We ran PBEsol on the iron cobalt boride FeCo$_{3}$B$_{4}$ [Cm] and found that its mean Co-site bond distance (CN = 7) is 2.094 Å.

When CoTi$_{3}$Si$_{3}$Ge [Pm] is calculated with PBE, the mean Co-site bond distance (CN = 7) is 2.490 Å.